Crystal  System  Method  Remark  log10 uptake rate on Ru(0001) minus log10 uptake rate on SiOCH at 250 °C  log10 uptake rate on Ru(0001) minus log10 uptake rate on SiOCH at 350 °C
bare Ru(0001) versus methylated amorphous SiO₂ (a model of SiOCH), with 2.8 Si-CH₃ and 1.4 OH per nm²  initial uptake of bis(ethylcyclopentadienyl)ruthenium after the inhibitor aniline (100 Pa; a full layer wherever it stays), precursor pressure of 10 Pa  transition-state theory on optB88-vdW//r2SCAN+rVV10 (no better than guessing on published processes)  r2SCAN+rVV10 missed its lab check on sticking probabilities; first steps on ideal surfaces, not a film's selectivity; one patch of a glass that a learned potential made; the slab may have a lower form; this approach missed its lab check on selectivity; uptake on Ru(0001) may be too high; uptake on SiOCH is rough  14.7  12.3